## SiC [P-6m2]
PBEsol results
remark: doubtful: it includes the strain energy of another functional's geometry
E − E(R3m): 1234 meV per atom